First-principles data

Crystal & Symmetry & Functional & Result & measured \\
\hline
hafnium silicon telluride & P4/nmm & r2SCAN+D4 & calculated density 8.24 g/cm3; ΔE vs. competing phases -19 meV atom⁻¹; DOS at EF 0.21 per eV per atom & density 8.47 g/cm³ (calculated from lattice parameters) \\
barium strontium nickel oxide Ba3SrNiO5 & P4/nmm & r2SCAN+U & calculated density 5.88 g/cm3; ΔE vs. competing phases 24 meV atom⁻¹ & - \\
Ta2CN & P63/mmc & DFT-r2SCAN & calculated density 14.75 g/cm3; ΔE vs. competing phases 68 meV atom⁻¹; cohesion energy 8.03 eV atom⁻¹; DOS at EF 0.39 per eV per atom & - \\
Co2Pt3O8 & P4332 & r2SCAN+U & calculated density 9.00 g/cm3; ΔE vs. competing phases 100 meV atom⁻¹ & - \\
vanadium(V) oxide & P21/m & r2SCAN+U+rVV10 & calculated density 3.54 g/cm3; ΔE vs. competing phases 23 meV atom⁻¹ & V2O5 (Pmmn): density 3.357 g/cm³ \\
cesium copper niobium telluride Cs2CuNbTe4 & Pbcm & DFT-r2SCAN & calculated density 4.83 g/cm3; cohesion energy 3.40 eV atom⁻¹ & - \\
TmOCl & R-3m & r2SCAN+D4 & calculated density 6.62 g/cm3; ΔE vs. competing phases -105 meV atom⁻¹ & - \\
magnesium mercury silicide Mg13HgSi7 & R3 & DFT-r2SCAN & calculated density 2.66 g/cm3; ΔE vs. competing phases 35 meV atom⁻¹; cohesion energy 2.80 eV atom⁻¹ & - \\
ruthenium hafnium germanide Ru2HfGe & Fm-3m & r2SCAN+rVV10 & calculated density 12.65 g/cm3; ΔE vs. competing phases -86 meV atom⁻¹; cohesion energy 6.75 eV atom⁻¹ & - \\
intermetallic K2InGaSn4 & P212121 & r2SCAN+rVV10 & calculated density 5.09 g/cm3; ΔE vs. competing phases -12 meV atom⁻¹; cohesion energy 2.95 eV atom⁻¹ & - \\
BiTiSbO6 & P312 & vdW-DF-cx & calculated density 6.69 g/cm3; ΔE vs. competing phases 20 meV atom⁻¹ & - \\
lithium barium telluride LiBaTe2 & P4/nmm & r2SCAN+rVV10 & calculated density 5.28 g/cm3; ΔE vs. competing phases 41 meV atom⁻¹; cohesion energy 3.68 eV atom⁻¹; DOS at EF 0.12 per eV per atom & - \\
copper iron platinum oxide CuFe2PtO4 & R-3m & r2SCAN+U & calculated density 7.84 g/cm3; ΔE vs. competing phases 86 meV atom⁻¹; DOS at EF 0.05 per eV per atom & - \\
strontium lanthanum bismuth bromide Sr7LaBi6Br2 & Cm & r2SCAN+rVV10 & calculated density 6.07 g/cm3; ΔE vs. competing phases 90 meV atom⁻¹; cohesion energy 3.55 eV atom⁻¹; DOS at EF 0.36 per eV per atom & - \\
MnAlAsSe & R3m & DFT-r2SCAN & calculated density 4.11 g/cm3; cohesion energy 3.82 eV atom⁻¹ & - \\
strontium titanium palladium antimonide SrTiPd2Sb2 & I-42d & DFT-r2SCAN & calculated density 7.12 g/cm3; ΔE vs. competing phases 72 meV atom⁻¹; cohesion energy 4.06 eV atom⁻¹ & - \\
claudetite (As2O3) & P21/c & r2SCAN+rVV10 & calculated density 4.29 g/cm3; ΔE vs. competing phases -127 meV atom⁻¹; cohesion energy 4.23 eV atom⁻¹ & density 4.02 g/cm³ (monoclinic (claudetite II)), cohesive energy 4.1007 eV per atom (claudetite, 0 K) \\
AlGeF5 & P212121 & DFT-r2SCAN & calculated density 3.58 g/cm3; ΔE vs. competing phases 39 meV atom⁻¹; cohesion energy 4.81 eV atom⁻¹ & - \\
SrLa3Te4 & Pm-3m & DFT-r2SCAN & calculated density 6.05 g/cm3; ΔE vs. competing phases 23 meV atom⁻¹; cohesion energy 4.70 eV atom⁻¹; DOS at EF 0.54 per eV per atom & - \\
HfNi2Zn & Fm-3m & DFT-r2SCAN & calculated density 11.06 g/cm3; ΔE vs. competing phases 18 meV atom⁻¹; cohesion energy 4.70 eV atom⁻¹; DOS at EF 0.58 per eV per atom & - \\
Ge2As2S7 & Pna21 & DFT-r2SCAN & calculated density 2.36 g/cm3; ΔE vs. competing phases 8 meV atom⁻¹; cohesion energy 3.39 eV atom⁻¹ & - \\
Sr3AgHBrF3 & Pmmn & DFT-r2SCAN & calculated density 4.67 g/cm3; ΔE vs. competing phases 53 meV atom⁻¹; DOS at EF 0.05 per eV per atom & - \\
Zn4Ge3Se10 & I-42d & r2SCAN+rVV10 & calculated density 5.09 g/cm3; ΔE vs. competing phases 9 meV atom⁻¹; cohesion energy 3.24 eV atom⁻¹ & - \\
KBa3Ce3PaAs8 & R-3m & DFT-r2SCAN & calculated density 5.74 g/cm3; ΔE vs. competing phases 43 meV atom⁻¹; cohesion energy 4.38 eV atom⁻¹ & - \\